adsorbed TiCl4 on bare Au(111), 0.86 intact molecules per nm² by r²SCAN+rVV10 (remark: the real surface's reconstruction is left out) → nearest nonbonded approach of adsorbate Cl to surface Au 3.13 Å, largest Ti-Cl bond length change upon adsorption 0.013 Å